DFT results

Formula & Symmetry & Case & Theory & Remark & Result \\
\hline
m-HfO2 & - & titanium–hydrogen defect pair (Ti_Hf–H_i), spin-polarized, total moment 1 μB at charge state 0 and 0 μB at charge state -1, not the lowest-energy structure but a metastable one at charge state 0 & DD-r2SCAN & one charge is never the lowest (negative U) & generalized coordinate change ΔQ, charge states 0/-1 4.76 amu^½ Å; ΔR_max between charge states 0 and -1 1.11 Å \\
wurtzite GaN & P63mc & S on N's site next to a vacancy of N, net spin 1 μB at charge +1 and 0 μB at charge 0 & HSE06 & - & generalized coordinate change ΔQ, charge states +1/0 2.62 amu^½ Å; ΔR_max between charge states +1 and 0 0.17 Å \\
rhombohedral LaAlO3 & R-3c, No. 167 & substitutional iron impurity at the aluminum site (Fe_Al), total magnetic moment 4 μB for q = +1 and 5 μB for q = 0 & HSE06 & - & generalized coordinate change ΔQ, charge states +1/0 2.26 amu^½ Å; ΔR_max between charge states +1 and 0 0.13 Å \\
wurtzite BeO & P6_3mc, No. 186 & substitutional boron impurity at the beryllium site (B_Be), spin-polarized, total moment 0 μB at charge state -3 and 1 μB at charge state -4, not the lowest-energy structure but a metastable one at charge state -4 & r²SCAN & the same atoms are lower as another defect; an unsure charge correction & generalized coordinate change ΔQ, charge states -3/-4 2.77 amu^½ Å; ΔR_max between charge states -3 and -4 0.66 Å \\
quartz (SiO2) & P3_221, No. 154 & vacancy–vacancy defect pair (V_O–V_O), spin-polarized, total moment 1 μB at charge state +1 and 0 μB at charge state 0, not the lowest-energy structure but a metastable one at charge state 0 & DD-r2SCAN & one charge is never the lowest (negative U) & generalized coordinate change ΔQ, charge states +1/0 2.29 amu^½ Å; ΔR_max between charge states +1 and 0 0.35 Å \\
interstitial H near the interface of GeO2 on Ge(001) & - & 0.3 Å into the amorphous GeO2 from interface 2, bonded to 1 O at charge +1, bonded to 1 O at charge -1 & HSE06 & one site in one model; includes a wider rearrangement of the stack; the H stays a proton, with its electrons on the stack's own atoms; this method missed its lab check; includes rebonding & offset ΔQ of the potential energy minima in the configuration coordinate diagram, +1/-1 17.2 amu^½ Å \\
corundum (Al2O3) & - & substitutional platinum impurity at the aluminum site (Pt_Al), total magnetic moment 1 μB for q = +2 and 0 μB for q = +1 & r²SCAN & one charge would lose its carrier to a band & generalized coordinate change ΔQ, charge states +2/+1 0.73 amu^½ Å; ΔR_max between charge states +2 and +1 0.07 Å \\
tetragonal SrTiO3 & - & substitutional technetium impurity at the titanium site (Tc_Ti), total magnetic moment 2 μB for q = +1 and 3 μB for q = 0 & HISS & depends on the cell's size; may include a distortion of the host itself & generalized coordinate change ΔQ, charge states +1/0 1.82 amu^½ Å; ΔR_max between charge states +1 and 0 0.10 Å \\